Task: estimate the r2SCAN+rVV10 result for CuGaSe2 (P-4m2).
Answer: total magnetic moment per atom 0.0 Bohr magnetons per atom